Computed values

LAK on r2SCAN geometries predicts that an In atom (bonded to 5 O; 3.06 Å from the defect) at an O vacancy holding two H (charge +2; as one H on metal and a hydroxyl; the missing O was bonded to 3 In; nearest metals In at 2.0 Å, In at 2.1 Å, In at 2.3 Å, Zn at 3.1 Å and In at 3.2 Å) in glassy InGaZnO4 (remark: such values missed their lab check, which had only other elements; a learned potential made the glass) has a ¹¹⁵In nuclear quadrupole coupling constant (C_Q) of 288 MHz.
r2SCAN with semicore states predicts that an In atom (bonded to 5 O at 2.08 to 2.29 Å) (the lower in coupling of 2 such) in amorphous phase of In-Ga-Zn-O with 5:1:6 cation stoichiometry (melt-quench model no. 1, without defects) (remark: such values missed their lab check, which had only other elements; a learned potential made the glass) has a ¹¹⁵In nuclear quadrupole coupling constant (C_Q) of -198 MHz.
DFT (r2SCAN) gives an In atom (bonded to 6 O; 3.76 Å from the defect) at an O vacancy (charge +2; the missing O was bonded to 3 In and 1 Zn; nearest metals In at 2.5 Å, In at 2.5 Å, In at 2.6 Å, Zn at 2.7 Å and In at 3.3 Å) in amorphous phase of In-Ga-Zn-O with 10:1:1 cation stoichiometry (remark: such values missed their lab check, which had only other elements; a learned potential made the glass) a ¹¹⁵In nuclear quadrupole coupling constant (C_Q) of -233 MHz and an asymmetry parameter of the nuclear quadrupole interaction of 0.67.
DFT (r2SCAN) gives an In atom (bonded to 4 O; 3.83 Å from the defect) at interstitial H (charge -1; as a hydroxyl; nearest metals Zn at 2.3 Å, Zn at 2.4 Å, In at 2.5 Å, Zn at 2.8 Å and Zn at 3.1 Å) in amorphous phase of In-Ga-Zn-O with 1:1:2 cation stoichiometry (remark: such values missed their lab check, which had only other elements; a learned potential made the glass; metals trap two of the electrons, and in HSE06 such forms are almost never as stable as charge +1; the sign means little, as η is near 1) a ¹¹⁵In nuclear quadrupole coupling constant (C_Q) of -320 MHz and an asymmetry parameter of the nuclear quadrupole interaction of 0.99.
LAK on r2SCAN geometries gives an In atom (bonded to 5 O; 3.64 Å from the defect) at an O vacancy (charge +2; the missing O was bonded to 1 Ga and 3 Zn; nearest metals Zn at 1.8 Å, Zn at 2.3 Å, Zn at 2.3 Å, Ga at 2.3 Å and Ga at 3.2 Å) in amorphous phase of In-Ga-Zn-O with 1:1:4 cation stoichiometry (remark: such values missed their lab check, which had only other elements; a learned potential made the glass; includes a lasting rearrangement of the glass) a ¹¹⁵In nuclear quadrupole coupling constant (C_Q) of 200 MHz.
HSE06 on r2SCAN geometries predicts that an In atom (bonded to 6 O; 3.21 Å from the defect) at an O vacancy (charge +2; the missing O was bonded to 1 In and 2 Ga; nearest metals Ga at 2.0 Å, Ga at 2.1 Å, In at 2.2 Å, Ga at 3.2 Å and In at 3.2 Å) in amorphous In-Ga oxide (In:Ga = 3:1) (remark: such values missed their lab check, which had only other elements; a learned potential made the glass) has a ¹¹⁵In nuclear quadrupole coupling constant (C_Q) of -255 MHz.
HSE06 on r2SCAN geometries gives an In atom (bonded to 5 O; 2.89 Å from the defect) at an O vacancy holding two H (charge 0; as two H on metals; the missing O was bonded to 4 In; nearest metals In at 2.0 Å, In at 2.1 Å, In at 2.9 Å, In at 3.2 Å and In at 3.6 Å) in glassy In2O3 (remark: such values missed their lab check, which had only other elements; a learned potential made the glass; the structure isn't a minimum in HSE06) a ¹¹⁵In nuclear quadrupole coupling constant (C_Q) of 292 MHz.
r2SCAN with semicore states predicts that an In atom (bonded to 6 O at 2.12 to 2.39 Å) in amorphous In-Zn-O with In:Zn = 5:1 (melt-quench model no. 2, without defects) (remark: such values missed their lab check, which had only other elements; a learned potential made the glass) has a ¹¹⁵In nuclear quadrupole coupling constant (C_Q) of 242 MHz.
HSE06 on r2SCAN geometries predicts that an In atom (bonded to 5 O; 3.79 Å from the defect) at an O vacancy (charge +2; the missing O was bonded to 3 In and 1 Zn; nearest metals Zn at 1.9 Å, In at 1.9 Å, In at 2.6 Å, In at 2.9 Å and In at 3.0 Å) in amorphous phase of In-Ga-Zn-O with 3:1:2 cation stoichiometry (remark: such values missed their lab check, which had only other elements; a learned potential made the glass) has a ¹¹⁵In nuclear quadrupole coupling constant (C_Q) of -331 MHz.
DFT (r2SCAN) gives an In atom (bonded to 6 O; 3.55 Å from the defect) at interstitial H (charge -1; as a hydroxyl; nearest metals In at 2.6 Å, In at 2.6 Å, In at 2.7 Å, Ga at 2.8 Å and In at 2.8 Å) in amorphous phase of In-Ga-Zn-O with 2:2:1 cation stoichiometry (remark: such values missed their lab check, which had only other elements; a learned potential made the glass; it may ionize in a larger cell; metals trap two of the electrons, and in HSE06 such forms are almost never as stable as charge +1; the sign means little, as η is near 1) a ¹¹⁵In nuclear quadrupole coupling constant (C_Q) of -160 MHz and an asymmetry parameter of the nuclear quadrupole interaction of 0.97.
LAK on r2SCAN geometries predicts that an In atom (bonded to 5 O at 2.12 to 2.26 Å) in amorphous phase of In-Ga-Zn-O with 3:1:1 cation stoichiometry (melt-quench model no. 3, without defects) (remark: such values missed their lab check, which had only other elements; a learned potential made the glass) has a ¹¹⁵In nuclear quadrupole coupling constant (C_Q) of 161 MHz.
DFT (r2SCAN) gives an In atom (bonded to 5 O; 3.41 Å from the defect) at an O vacancy holding two H (charge 0; as two H on metals; the missing O was bonded to 4 In; nearest metals In at 2.1 Å, In at 2.2 Å, In at 2.2 Å, In at 2.3 Å and Zn at 3.5 Å) in amorphous In-Zn-O with In:Zn = 1:1 (remark: such values missed their lab check, which had only other elements; a learned potential made the glass) a ¹¹⁵In nuclear quadrupole coupling constant (C_Q) of -187 MHz and an asymmetry parameter of the nuclear quadrupole interaction of 0.64.
LAK on r2SCAN geometries predicts that an In atom (with a share of the trapped electrons; neighbours O at 2.17, 2.21 and 2.27 Å; nearest metal In at 2.89 Å; 3.73 Å from the defect) at interstitial H (charge -1; as a hydroxyl; nearest metals Zn at 2.4 Å, Zn at 2.4 Å, Ga at 2.5 Å, Zn at 2.6 Å and Ga at 2.8 Å) in amorphous phase of In-Ga-Zn-O with 4:2:3 cation stoichiometry (remark: such values missed their lab check, which had only other elements; a learned potential made the glass; it may ionize in a larger cell; metals trap two of the electrons, and in HSE06 such forms are almost never as stable as charge +1) has a ¹¹⁵In nuclear quadrupole coupling constant (C_Q) of 310 MHz and an asymmetry parameter of the nuclear quadrupole interaction of 0.63.
HSE06 on r2SCAN geometries predicts that an In atom (bonded to 5 O; 3.73 Å from the defect) at an O vacancy (charge +2; the missing O was bonded to 1 In and 3 Zn; nearest metals Zn at 2.0 Å, Zn at 2.2 Å, In at 2.4 Å, Zn at 2.7 Å and Zn at 3.3 Å) in amorphous In-Zn oxide (In:Zn = 1:2) (remark: such values missed their lab check, which had only other elements; a learned potential made the glass; includes a lasting rearrangement of the glass) has a ¹¹⁵In nuclear quadrupole coupling constant (C_Q) of -231 MHz.
DFT (r2SCAN) gives an In atom (bonded to 5 O; 2.97 Å from the defect) at interstitial H (charge -1; as H on metal; nearest metals In at 1.9 Å, In at 1.9 Å, In at 3.0 Å, In at 3.1 Å and In at 3.4 Å) in amorphous In-Zn-O with In:Zn = 2:1 (remark: such values missed their lab check, which had only other elements; a learned potential made the glass; the structure isn't a minimum in HSE06; usually not the lowest form at this charge; the sign means little, as η is near 1) a ¹¹⁵In nuclear quadrupole coupling constant (C_Q) of -142 MHz and an asymmetry parameter of the nuclear quadrupole interaction of 0.92.
HSE06 on r2SCAN geometries gives an In atom (bonded to 5 O; 2.09 Å from the defect) at an O vacancy (charge +2; the missing O was bonded to 3 In and 1 Zn; nearest metals In at 2.1 Å, In at 2.4 Å, Zn at 2.5 Å, In at 2.8 Å and Zn at 3.1 Å) in amorphous In-Ga-Zn oxide (In:Ga:Zn = 2:1:1) (remark: such values missed their lab check, which had only other elements; a learned potential made the glass; includes a lasting rearrangement of the glass) a ¹¹⁵In nuclear quadrupole coupling constant (C_Q) of -196 MHz.
HSE06 on r2SCAN geometries predicts that an In atom (bonded to 5 O; 3.38 Å from the defect) at interstitial H (charge -1; as H on metal; nearest metals In at 1.8 Å, Zn at 1.8 Å, In at 3.0 Å, Zn at 3.1 Å and Zn at 3.2 Å) in amorphous phase of In-Ga-Zn-O with 2:1:2 cation stoichiometry (remark: such values missed their lab check, which had only other elements; a learned potential made the glass; usually not the lowest form at this charge) has a ¹¹⁵In nuclear quadrupole coupling constant (C_Q) of -188 MHz.
HSE06 on r2SCAN geometries gives an In atom (bonded to 6 O; to 5 O without the defect; 3.69 Å from the defect) at interstitial H (charge +1; as a hydroxyl; nearest metals In at 2.6 Å, In at 2.6 Å, In at 2.7 Å, In at 3.2 Å and In at 3.5 Å) in amorphous In-Ga-Zn oxide (In:Ga:Zn = 4:1:1) (remark: such values missed their lab check, which had only other elements; a learned potential made the glass; the structure isn't a minimum in HSE06) a ¹¹⁵In nuclear quadrupole coupling constant (C_Q) of -251 MHz.